Calculated properties

* ScSb<sub>3</sub>Te<sub>6</sub> (space group C2/m): r2SCAN+rVV10 density 6.02 g/cm³, energy above competing phases 0 meV/atom, cohesive energy 3.22 eV/atom
* CdSn<sub>2</sub>As<sub>2</sub> (space group P2<sub>1</sub>): r2SCAN+rVV10 density 5.67 g/cm³, energy above competing phases 26 meV/atom, cohesive energy 3.00 eV/atom, states at Fermi level 0.00 per eV per atom
* Li<sub>4</sub>Ni<sub>2</sub>Fe<sub>3</sub>CrO<sub>10</sub> (space group P-1): r2SCAN+U density 4.85 g/cm³, energy above competing phases 33 meV/atom
* Cu2HfO5 (space group P1): r²SCAN density 7.35 g/cm³, energy above competing phases 146 meV/atom, cohesive energy 5.21 eV/atom
* Tl<sub>2</sub>Hg<sub>2</sub>Te<sub>3</sub> (space group R-3m): r²SCAN density 8.10 g/cm³, energy above competing phases 52 meV/atom, cohesive energy 1.92 eV/atom, states at Fermi level 0.09 per eV per atom
* CsNa2LaBi2 (space group Pbcm): r²SCAN density 4.84 g/cm³, cohesive energy 2.61 eV/atom
* RbTlS3 (space group P21): r2SCAN+rVV10 density 4.28 g/cm³, energy above competing phases 63 meV/atom, cohesive energy 3.07 eV/atom
* ZnGe2P2 (space group P-4): r2SCAN+rVV10 density 4.46 g/cm³, energy above competing phases 7 meV/atom, cohesive energy 3.60 eV/atom
* Hf5Co8Rh2In5 (space group I4/m): r²SCAN density 11.41 g/cm³, energy above competing phases 4 meV/atom, cohesive energy 5.04 eV/atom, states at Fermi level 0.29 per eV per atom
* MnTiO<sub>4</sub> (space group I4<sub>1</sub>md): r2SCAN+U density 4.68 g/cm³, energy above competing phases 21 meV/atom
* LiMnGe (space group F-43m): r²SCAN density 4.15 g/cm³, cohesive energy 3.08 eV/atom, states at Fermi level 0.224 per eV per atom
* ScNi<sub>4</sub>P<sub>2</sub> (space group P4<sub>2</sub>/mnm): r²SCAN density 6.76 g/cm³, energy above competing phases -34 meV/atom, cohesive energy 5.05 eV/atom, states at Fermi level 0.67 per eV per atom
* Fe6Zn (space group Fmmm): r²SCAN density 7.92 g/cm³, energy above competing phases 8 meV/atom, cohesive energy 4.21 eV/atom, states at Fermi level 0.64 per eV per atom
* GaSn<sub>3</sub>S<sub>7</sub> (space group P-1), no spin: r2SCAN+rVV10 density 4.32 g/cm³, cohesive energy 3.70 eV/atom
* YIrWO<sub>6</sub> (space group P2<sub>1</sub>/c), no spin: r²SCAN density 8.36 g/cm³, cohesive energy 6.35 eV/atom
* Ti<sub>6</sub>AsSe<sub>8</sub> (space group R-3): r²SCAN density 5.03 g/cm³, energy above competing phases 81 meV/atom, cohesive energy 4.65 eV/atom, states at Fermi level 0.51 per eV per atom
* Ag<sub>2</sub>Zn<sub>2</sub>SiO<sub>5</sub> (space group Cmcm): r²SCAN density 4.87 g/cm³, energy above competing phases 98 meV/atom, cohesive energy 4.29 eV/atom
* BaMgSn<sub>2</sub>Se<sub>6</sub> (space group C2/c): r²SCAN density 4.84 g/cm³, energy above competing phases 28 meV/atom, cohesive energy 3.57 eV/atom
* hollandite TiO<sub>2</sub>: r²SCAN density 3.45 g/cm³, energy above competing phases 65 meV/atom, cohesive energy 6.72 eV/atom; vs experiment: density 3.46 g/cm³ (hollandite TiO2(H)); TiO2 (tetragonal): cohesive energy 1905 kJ/mol (atomization energy at 0 K)
* ZrFe<sub>4</sub>Si<sub>2</sub> (space group P4<sub>2</sub>/mnm), no spin: r²SCAN density 7.17 g/cm³, cohesive energy 4.98 eV/atom, states at Fermi level 1.244 per eV per atom; vs experiment: ZrFe4Si2 (P42/mnm): density 6.63 g/cm³
* YNiZn<sub>4</sub> (space group P6<sub>3</sub>/mmc): r²SCAN density 7.20 g/cm³, energy above competing phases 1 meV/atom, cohesive energy 2.83 eV/atom, states at Fermi level 0.54 per eV per atom
* Sc<sub>2</sub>ZrO<sub>5</sub> (space group P-1): r²SCAN density 4.63 g/cm³, energy above competing phases 24 meV/atom, cohesive energy 7.28 eV/atom
* V<sub>2</sub>SiO<sub>4</sub> (space group Fd-3m): r2SCAN+U density 4.61 g/cm³
* Li6Tc3N6HF2 (space group P63/mcm): HSE06 density 4.96 g/cm³, energy above competing phases 22 meV/atom